{"formula": "InPtF6", "sg": "#2", "xc": "r2SCAN meta-GGA", "elastic constant (C11) [GPa]": 43.3, "elastic constant (C12) [GPa]": 15.8, "elastic constant (C13) [GPa]": 26.5, "elastic constant (C22) [GPa]": 49.8, "elastic constant (C23) [GPa]": 38.1, "elastic constant (C33) [GPa]": 71.6}
{"formula": "AuNiSb4", "sg": "#14", "xc": "r2SCAN meta-GGA", "elastic constant (C44) [GPa]": 35.7, "elastic constant (C55) [GPa]": 36.5, "elastic constant (C66) [GPa]": 36.5, "elastic constant (C15) [GPa]": -1.6, "elastic constant (C25) [GPa]": 0.3, "elastic constant (C35) [GPa]": 4.1}
{"formula": "AgMgC2O6", "sg": "#2", "xc": "r2SCAN meta-GGA", "elastic constant (C44) [GPa]": 35.5, "elastic constant (C55) [GPa]": 38.4, "elastic constant (C66) [GPa]": 63.1, "elastic constant (C14) [GPa]": -23.8, "elastic constant (C15) [GPa]": 5.0, "elastic constant (C16) [GPa]": 8.8}
{"formula": "CrMnRu4", "sg": "Amm2", "xc": "r2SCAN meta-GGA", "elastic constant (C44) [GPa]": 124, "elastic constant (C55) [GPa]": 100, "elastic constant (C66) [GPa]": 127}
{"formula": "C6O2F4", "sg": "P21/c", "xc": "r2SCAN+rVV10", "elastic constant (C46) [GPa]": 2.6}
{"formula": "Fe2NdBaO5", "sg": "#51", "xc": "r2SCAN+U", "elastic constant (C11) [GPa]": 224, "elastic constant (C12) [GPa]": 152, "elastic constant (C13) [GPa]": 69.1, "elastic constant (C22) [GPa]": 243, "elastic constant (C23) [GPa]": 71.5, "elastic constant (C33) [GPa]": 199}
{"formula": "CaSr4O5", "sg": "#87", "xc": "r2SCAN meta-GGA", "elastic constant (C16) [GPa]": 5.1}
{"formula": "Hf4ZnN2S", "sg": "#187", "xc": "r2SCAN meta-GGA", "elastic constant (C11) [GPa]": 307, "elastic constant (C12) [GPa]": 110, "elastic constant (C13) [GPa]": 110, "elastic constant (C33) [GPa]": 281, "elastic constant (C44) [GPa]": 125}